First-principles data

| Formula | Space group | Theory | ΔE_f [eV per atom] |
|---|---|---|---|
| AlInSi2O6 | #4 | r²SCAN | -2.76 |
| Rb2SiP2 | #72 | HSEsol | -0.54 |
| SrCuScTe2Se | Cmcm | r²SCAN | -1.43 |
| BeMnCl4 | I-4 | r2SCAN+U+rVV10 | -1.58 |